Calculated properties

| Formula | Symmetry | Method | Formation energy [eV per atom] |
|---|---|---|---|
| ZrRuF8 | P-1 | r2SCAN+rVV10 | -2.99 |
| RaBaCaIrO6 | F-43m | r2SCAN | -2.37 |